Computed values

melilite-type Gd2Be2GeO7
functional: r2SCAN and HSE06
peak electromechanical coupling k² of the shear thickness mode: 0.6 %
thin-film piezo coefficient e31f (max.): 0.26 C/m2
max. energy harvesting FoM: 0.62 GPa

BaCaMgP2 in Cmc21
functional: r2SCAN+rVV10 and r2SCAN
peak electromechanical coupling k² of the shear thickness mode: 7.5 %
thin-film piezo coefficient e31f (max.): 0.87 C/m2
max. energy harvesting FoM: 4.7 GPa